Relaxed structures from a DFT study of one Pb atom on free-standing monolayer 1H-MoS2 with O in place of one S of the upper face

They can include metastable forms and reference structures, such as a clean host or a free molecule. Learned potentials proposed many of the starting structures, and made any amorphous part.

A slab (Mo27OPbS53), relaxed in r2SCAN+rVV10:
82
Lattice="14.2758 8.2421 0 -14.2758 8.2421 0 0 0 17" pbc="T T F"
S -0.001 0.008 5.961
S -4.766 2.76 6.137
S -1.599 2.759 6.087
S 1.597 2.759 6.087
S 4.764 2.76 6.137
S -9.515 5.502 6.131
S -6.347 5.507 6.148
S -3.178 5.501 6.144
S -0.001 5.506 6.131
S 3.175 5.5 6.144
S 6.345 5.507 6.147
S 9.513 5.502 6.131
S -1.59 8.248 6.147
S 1.587 8.248 6.147
S -11.096 8.259 6.087
S -7.933 8.256 6.144
S 7.931 8.256 6.144
S 11.094 8.26 6.087
S -6.342 10.998 6.148
S -3.169 10.996 6.144
S -0.001 10.99 6.137
S 3.166 10.996 6.144
S 6.34 10.998 6.148
S -1.584 13.734 6.087
S 1.581 13.734 6.087
S -4.76 8.251 6.154
S 4.758 8.251 6.154
Mo -1.548 0.902 7.588
Mo 1.546 0.902 7.588
Mo -0.001 14.707 7.589
Mo -0.001 3.642 7.658
Mo -6.349 3.673 7.702
Mo -3.164 3.655 7.682
Mo 3.161 3.654 7.682
Mo 6.346 3.674 7.702
Mo -11.13 6.433 7.658
Mo -7.941 6.424 7.698
Mo -4.76 6.416 7.706
Mo -1.588 6.409 7.698
Mo 1.585 6.409 7.698
Mo 4.758 6.415 7.706
Mo 7.939 6.424 7.698
Mo 11.127 6.433 7.658
Mo -9.539 9.167 7.683
Mo -6.349 9.169 7.706
Mo -3.17 9.168 7.706
Mo -0.001 9.163 7.702
Mo 3.168 9.168 7.706
Mo 6.347 9.169 7.706
Mo 9.537 9.167 7.683
Mo -4.751 11.919 7.698
Mo -1.576 11.931 7.683
Mo 1.574 11.931 7.683
Mo 4.749 11.919 7.698
O -0.001 0.009 8.702
S -4.748 2.75 9.249
S -1.549 2.677 9.217
S 1.546 2.676 9.217
S 4.746 2.75 9.249
S -9.549 5.521 9.24
S -0.001 5.468 9.239
S 9.547 5.521 9.24
S -11.194 8.257 9.217
S 11.192 8.257 9.218
S -0.001 11.011 9.249
S -1.538 13.819 9.217
S 1.535 13.819 9.217
S -6.354 5.505 9.258
S -3.166 5.481 9.252
S 3.164 5.481 9.252
S 6.352 5.505 9.259
S -1.585 8.243 9.258
S 1.583 8.243 9.258
S -7.956 8.256 9.253
S -4.76 8.251 9.262
S 4.757 8.251 9.262
S 7.954 8.256 9.253
S -6.341 11.005 9.259
S -3.157 11.017 9.252
S 3.155 11.017 9.252
S 6.338 11.005 9.259
Pb 0.004 0.021 11.039

A slab (Mo27OPbS53), relaxed in r2SCAN+rVV10:
82
Lattice="14.2758 8.2421 0 -14.2758 8.2421 0 0 0 17" pbc="T T F"
S -14.249 8.244 5.565
S 1.625 2.748 5.716
S -4.755 2.757 5.745
S -1.575 2.753 5.723
S 0.023 5.519 5.741
S -11.085 8.265 5.727
S 11.117 8.258 5.712
S -1.556 13.74 5.724
S 1.597 13.739 5.725
S 4.785 2.761 5.762
S -9.495 5.503 5.753
S -6.327 5.507 5.77
S -3.158 5.515 5.751
S 3.195 5.502 5.768
S 6.365 5.507 5.773
S -7.915 8.257 5.768
S -4.741 8.256 5.775
S -1.567 8.254 5.771
S 1.609 8.254 5.772
S 4.779 8.253 5.778
S 7.952 8.255 5.768
S -6.325 11 5.773
S -3.15 11 5.767
S 0.02 10.994 5.761
S 3.189 11 5.769
S 6.36 10.999 5.772
S -4.744 13.743 5.753
Mo 1.535 0.889 7.227
Mo 12.772 9.107 7.209
Mo 0.022 14.737 7.228
Mo -6.324 3.672 7.323
Mo -3.168 3.67 7.286
Mo 0.04 3.667 7.267
Mo 3.185 3.655 7.31
Mo 6.364 3.674 7.328
Mo -11.101 6.43 7.285
Mo -7.921 6.424 7.321
Mo -4.737 6.419 7.325
Mo -1.565 6.409 7.315
Mo 1.603 6.414 7.32
Mo 4.778 6.418 7.331
Mo 7.96 6.424 7.322
Mo 11.139 6.431 7.281
Mo -9.516 9.171 7.311
Mo -6.331 9.17 7.33
Mo -3.151 9.172 7.329
Mo 0.02 9.169 7.326
Mo 3.19 9.172 7.331
Mo 6.369 9.17 7.33
Mo 9.561 9.173 7.305
Mo -4.732 11.921 7.322
Mo -1.556 11.929 7.31
Mo 1.594 11.93 7.312
Mo 4.771 11.922 7.323
O -14.26 8.248 8.3
S -1.539 2.693 8.812
S 1.567 2.692 8.834
S -11.164 8.26 8.832
S 11.208 8.261 8.834
S -1.523 13.81 8.832
S 1.563 13.81 8.834
S -4.718 2.754 8.871
S 4.764 2.75 8.875
S -9.525 5.522 8.866
S -6.331 5.507 8.879
S -3.146 5.479 8.87
S 0.019 5.47 8.862
S 3.183 5.485 8.877
S 6.371 5.507 8.883
S 9.566 5.522 8.864
S -1.565 8.242 8.879
S 1.603 8.246 8.882
S -7.934 8.255 8.877
S -4.739 8.252 8.884
S 4.78 8.253 8.887
S 7.979 8.259 8.875
S -6.321 11.005 8.883
S -3.139 11.017 8.877
S 0.019 11.015 8.874
S 3.178 11.018 8.879
S 6.362 11.006 8.882
Pb -1.683 2.659 11.436

A slab (Mo27OPbS53), relaxed in r2SCAN+rVV10:
82
Lattice="14.2758 8.2421 0 -14.2758 8.2421 0 0 0 17" pbc="T T F"
S -0.029 16.465 5.564
S -1.627 2.726 5.715
S 1.573 2.731 5.722
S -0.026 5.498 5.74
S -11.119 8.236 5.711
S 11.083 8.243 5.726
S -9.523 10.978 5.745
S -1.599 13.718 5.725
S 1.553 13.719 5.724
S -6.367 5.486 5.772
S -3.197 5.481 5.767
S 3.155 5.493 5.751
S 6.325 5.486 5.769
S 9.493 5.482 5.753
S -7.954 8.234 5.767
S -4.781 8.232 5.777
S -1.611 8.233 5.772
S 1.565 8.233 5.77
S 4.739 8.235 5.774
S 7.912 8.235 5.767
S -6.363 10.978 5.771
S -3.191 10.979 5.768
S -0.022 10.972 5.76
S 3.147 10.979 5.766
S 6.323 10.979 5.772
S 9.489 10.982 5.761
S 4.742 13.722 5.753
Mo -12.775 9.086 7.209
Mo 12.738 9.11 7.227
Mo -0.024 14.716 7.228
Mo -3.187 3.634 7.309
Mo -0.042 3.646 7.266
Mo 3.166 3.649 7.285
Mo 6.322 3.65 7.322
Mo -7.962 6.402 7.321
Mo -4.78 6.396 7.33
Mo -1.605 6.393 7.319
Mo 1.563 6.388 7.314
Mo 4.735 6.398 7.324
Mo 7.919 6.403 7.32
Mo 11.099 6.409 7.284
Mo -6.371 9.148 7.33
Mo -0.022 9.148 7.325
Mo 6.329 9.148 7.329
Mo 9.514 9.15 7.311
Mo -9.563 9.152 7.305
Mo -3.193 9.151 7.331
Mo 3.148 9.151 7.328
Mo -4.773 11.901 7.322
Mo -1.597 11.908 7.311
Mo 1.553 11.908 7.31
Mo 4.73 11.9 7.321
Mo 7.91 11.895 7.327
Mo 3.134 14.652 7.281
O -0.018 16.469 8.299
S -1.569 2.671 8.833
S 1.537 2.672 8.812
S -11.21 8.24 8.833
S 11.162 8.239 8.832
S -1.565 13.789 8.834
S 1.521 13.789 8.832
S 4.716 2.733 8.87
S -0.021 5.448 8.862
S -6.374 5.486 8.883
S -3.186 5.463 8.876
S 3.144 5.458 8.87
S 6.329 5.485 8.878
S 9.523 5.501 8.865
S -7.981 8.237 8.874
S -4.782 8.232 8.886
S -1.606 8.225 8.882
S 1.563 8.221 8.878
S 4.737 8.231 8.883
S 7.932 8.234 8.877
S -6.364 10.984 8.881
S -3.181 10.997 8.878
S -0.021 10.993 8.874
S 3.136 10.995 8.877
S 6.319 10.984 8.882
S 9.509 10.971 8.874
S 4.708 13.743 8.864
Pb 1.673 2.663 11.436

A slab (Mo27OPbS53), relaxed in r2SCAN+rVV10:
82
Lattice="14.2758 8.2421 0 -14.2758 8.2421 0 0 0 17" pbc="T T F"
Pb -1.669 2.837 5.615
S -0.006 16.464 8.073
S -1.599 2.72 8.246
S 1.589 2.721 8.225
S -11.11 8.235 8.221
S 11.108 8.236 8.222
S -4.763 13.714 8.247
S -1.576 13.71 8.221
S 1.574 13.71 8.218
S 4.76 13.714 8.245
S -6.346 5.475 8.266
S -3.176 5.463 8.264
S -0.002 5.469 8.25
S 3.172 5.469 8.262
S 6.343 5.475 8.264
S -7.936 8.224 8.259
S -4.76 8.22 8.27
S -1.59 8.214 8.267
S 1.586 8.218 8.265
S 4.758 8.22 8.269
S 7.935 8.226 8.262
S -9.515 10.971 8.254
S -6.345 10.967 8.263
S -3.17 10.967 8.259
S -0.002 10.961 8.253
S 3.167 10.968 8.259
S 6.343 10.967 8.265
S 9.515 10.975 8.258
Mo -12.759 9.099 9.731
Mo 12.754 9.073 9.744
Mo 0.002 14.705 9.727
Mo -3.189 3.637 9.827
Mo 0.019 3.633 9.802
Mo 3.164 3.623 9.807
Mo -7.942 6.392 9.814
Mo -4.758 6.386 9.825
Mo -1.587 6.376 9.82
Mo 1.582 6.381 9.817
Mo 4.756 6.385 9.822
Mo 7.938 6.391 9.814
Mo -9.537 9.138 9.804
Mo -6.352 9.137 9.821
Mo -3.172 9.139 9.822
Mo -0.001 9.136 9.819
Mo 3.169 9.14 9.821
Mo 6.347 9.137 9.822
Mo 9.536 9.141 9.809
Mo -7.933 11.884 9.818
Mo -4.754 11.889 9.813
Mo -1.577 11.897 9.804
Mo 1.573 11.897 9.802
Mo 4.75 11.89 9.813
Mo 7.929 11.882 9.822
Mo -3.158 14.641 9.781
Mo 3.154 14.64 9.777
O 0.009 16.452 10.81
S -1.557 2.657 11.331
S 1.562 2.654 11.342
S -11.178 8.224 11.329
S 11.169 8.22 11.341
S -1.545 13.776 11.329
S 1.544 13.774 11.329
S -6.354 5.475 11.376
S -3.169 5.464 11.385
S 0.001 5.452 11.372
S 3.164 5.453 11.371
S 6.35 5.474 11.374
S -7.955 8.224 11.37
S -4.762 8.223 11.378
S -1.586 8.216 11.375
S 1.584 8.217 11.375
S 4.757 8.221 11.377
S 7.95 8.223 11.37
S -9.529 10.96 11.367
S -6.343 10.973 11.373
S -3.161 10.985 11.37
S -0.001 10.982 11.366
S 3.157 10.985 11.368
S 6.336 10.972 11.375
S 9.517 10.958 11.381
S -4.734 13.729 11.358
S 4.729 13.73 11.357

A slab (Mo27OPbS53), relaxed in r2SCAN+rVV10:
82
Lattice="14.2758 8.2421 0 -14.2758 8.2421 0 0 0 17" pbc="T T F"
Pb 1.664 2.845 5.615
S 14.259 8.234 8.073
S -1.613 2.733 8.225
S 1.576 2.732 8.245
S 9.492 5.483 8.246
S -11.131 8.247 8.222
S 11.087 8.246 8.222
S -1.597 13.721 8.219
S 1.553 13.722 8.221
S 4.739 13.725 8.247
S 4.738 2.745 8.258
S -6.366 5.487 8.264
S -3.195 5.481 8.262
S -0.022 5.481 8.25
S 3.154 5.475 8.264
S 6.323 5.487 8.267
S -7.958 8.238 8.262
S -4.781 8.232 8.269
S -1.609 8.23 8.265
S 1.566 8.226 8.267
S 4.737 8.232 8.27
S 7.913 8.235 8.26
S -6.366 10.979 8.265
S -3.19 10.979 8.259
S -0.021 10.973 8.253
S 3.147 10.979 8.26
S 6.322 10.979 8.264
S 9.492 10.982 8.255
Mo -12.777 9.085 9.744
Mo 12.736 9.111 9.731
Mo -0.025 14.717 9.728
Mo -3.187 3.635 9.807
Mo -0.042 3.645 9.801
Mo 3.166 3.649 9.827
Mo 6.324 3.652 9.822
Mo -7.961 6.403 9.814
Mo -4.779 6.397 9.823
Mo -1.605 6.393 9.817
Mo 1.563 6.388 9.82
Mo 4.735 6.398 9.826
Mo 7.919 6.404 9.815
Mo 11.099 6.409 9.778
Mo -6.37 9.149 9.822
Mo -0.022 9.148 9.819
Mo 6.329 9.149 9.822
Mo -9.56 9.153 9.809
Mo -3.192 9.151 9.822
Mo 3.149 9.151 9.823
Mo 9.514 9.15 9.804
Mo -4.773 11.901 9.814
Mo -1.596 11.909 9.803
Mo 1.554 11.909 9.804
Mo 4.73 11.9 9.814
Mo 7.91 11.896 9.818
Mo 3.135 14.653 9.781
O -0.031 16.464 10.81
S -1.584 2.666 11.342
S 1.534 2.668 11.331
S -11.193 8.231 11.341
S 11.156 8.236 11.329
S -1.567 13.786 11.329
S 1.522 13.788 11.329
S -6.373 5.486 11.375
S -3.187 5.465 11.372
S -0.024 5.464 11.372
S 3.146 5.476 11.385
S 6.331 5.487 11.376
S 9.524 5.5 11.358
S -7.973 8.234 11.37
S -4.78 8.233 11.378
S -1.607 8.228 11.375
S 1.563 8.227 11.375
S 4.739 8.235 11.379
S 7.932 8.236 11.37
S -9.54 10.97 11.381
S -6.359 10.984 11.375
S -3.18 10.997 11.369
S -0.022 10.994 11.367
S 3.138 10.997 11.37
S 6.319 10.985 11.374
S 9.506 10.972 11.368
S 4.711 13.741 11.358

A slab (Mo27OPbS53), relaxed in r2SCAN+rVV10:
82
Lattice="14.2758 8.2421 0 -14.2758 8.2421 0 0 0 17" pbc="T T F"
Pb 0.015 16.467 5.544
S -0.001 0 8.159
S -1.599 2.735 8.303
S 1.597 2.734 8.304
S -4.766 2.751 8.334
S 4.763 2.751 8.334
S -9.521 5.496 8.327
S -6.347 5.497 8.343
S -3.176 5.49 8.34
S -0.001 5.493 8.328
S 3.173 5.49 8.339
S 6.345 5.496 8.343
S 9.518 5.496 8.328
S -7.935 8.246 8.339
S -4.76 8.242 8.347
S -1.589 8.24 8.343
S 1.586 8.24 8.343
S 4.757 8.242 8.347
S 7.932 8.245 8.339
S -11.111 8.259 8.302
S 11.107 8.259 8.303
S -6.344 10.99 8.343
S -3.169 10.99 8.339
S -0.002 10.983 8.334
S 3.166 10.99 8.339
S 6.341 10.99 8.343
S -1.57 13.733 8.303
S 1.567 13.733 8.302
Mo -1.54 0.889 9.826
Mo 1.538 0.888 9.826
Mo -0.001 14.707 9.826
Mo -3.167 3.648 9.885
Mo -0.002 3.639 9.863
Mo 3.164 3.648 9.885
Mo -6.347 3.664 9.897
Mo 6.344 3.663 9.898
Mo -11.126 6.423 9.862
Mo -7.941 6.414 9.893
Mo -4.759 6.407 9.9
Mo -1.586 6.402 9.894
Mo 1.584 6.401 9.893
Mo 4.756 6.407 9.9
Mo 7.938 6.414 9.893
Mo 11.124 6.423 9.863
Mo -9.535 9.16 9.885
Mo -6.35 9.159 9.9
Mo -3.171 9.161 9.9
Mo -0.002 9.157 9.898
Mo 3.168 9.16 9.9
Mo 6.347 9.159 9.9
Mo 9.532 9.16 9.885
Mo -4.753 11.911 9.893
Mo -1.577 11.919 9.885
Mo 1.575 11.918 9.885
Mo 4.75 11.911 9.893
O -0.001 -0.001 10.865
S -4.75 2.741 11.446
S -1.559 2.689 11.421
S 1.556 2.689 11.42
S 4.747 2.741 11.447
S -9.546 5.51 11.436
S -3.167 5.476 11.45
S -0.001 5.464 11.438
S 3.164 5.476 11.45
S 9.543 5.51 11.437
S -11.169 8.246 11.42
S -7.952 8.245 11.449
S 7.949 8.245 11.449
S 11.166 8.246 11.42
S -3.161 11.005 11.45
S -0.001 11.002 11.447
S 3.159 11.005 11.449
S -1.552 13.79 11.421
S 1.549 13.79 11.42
S -6.353 5.497 11.453
S 6.35 5.496 11.453
S -4.76 8.242 11.456
S -1.586 8.236 11.454
S 1.583 8.235 11.454
S 4.757 8.242 11.456
S -6.341 10.995 11.453
S 6.338 10.995 11.453

A slab (Mo27OPbS53), relaxed in r2SCAN+rVV10:
82
Lattice="14.2758 8.2421 0 -14.2758 8.2421 0 0 0 17" pbc="T T F"
Pb -0.023 0.054 5.544
S -0.001 0.022 8.159
S -4.765 2.772 8.335
S -1.599 2.755 8.304
S 1.597 2.755 8.303
S 4.764 2.772 8.334
S -9.52 5.517 8.328
S -6.347 5.518 8.343
S -3.175 5.512 8.34
S -0.001 5.514 8.328
S 3.173 5.512 8.34
S 6.345 5.518 8.343
S 9.518 5.518 8.328
S -11.11 8.281 8.304
S -7.935 8.267 8.34
S -4.759 8.264 8.348
S -1.588 8.262 8.343
S 1.586 8.262 8.343
S 4.758 8.264 8.348
S 7.933 8.267 8.34
S 11.108 8.281 8.304
S -6.343 11.011 8.343
S -3.169 11.012 8.339
S -0.001 11.004 8.334
S 3.167 11.012 8.339
S 6.342 11.011 8.343
S -1.57 13.755 8.303
S 1.568 13.755 8.303
Mo -1.54 0.91 9.827
Mo 1.538 0.91 9.826
Mo -0.001 14.729 9.826
Mo -6.347 3.685 9.898
Mo -3.167 3.669 9.886
Mo -0.001 3.66 9.864
Mo 3.165 3.669 9.886
Mo 6.345 3.685 9.898
Mo -11.126 6.444 9.863
Mo -7.94 6.436 9.894
Mo -4.759 6.428 9.901
Mo -1.586 6.423 9.894
Mo 1.584 6.423 9.894
Mo 4.757 6.428 9.901
Mo 7.939 6.436 9.894
Mo 11.124 6.444 9.863
Mo -9.535 9.181 9.886
Mo -6.349 9.181 9.901
Mo -3.17 9.182 9.9
Mo -0.001 9.178 9.898
Mo 3.169 9.182 9.9
Mo 6.348 9.181 9.901
Mo 9.533 9.181 9.886
Mo -4.752 11.932 9.893
Mo -1.577 11.94 9.885
Mo 1.575 11.94 9.885
Mo 4.751 11.932 9.893
O -0.001 0.021 10.866
S -1.559 2.711 11.422
S 1.557 2.711 11.421
S -4.749 2.763 11.447
S 4.747 2.763 11.447
S -9.545 5.532 11.437
S -3.166 5.498 11.45
S -0.001 5.485 11.438
S 3.165 5.498 11.45
S 9.543 5.532 11.437
S -11.169 8.268 11.421
S -7.951 8.267 11.45
S 7.949 8.267 11.45
S 11.167 8.268 11.421
S -3.161 11.026 11.45
S -0.001 11.023 11.447
S 3.159 11.026 11.45
S -1.551 13.812 11.421
S 1.549 13.812 11.421
S -6.353 5.518 11.454
S 6.351 5.518 11.454
S -4.759 8.264 11.456
S -1.585 8.257 11.453
S 1.583 8.257 11.453
S 4.758 8.264 11.456
S -6.341 11.016 11.454
S 6.339 11.016 11.454
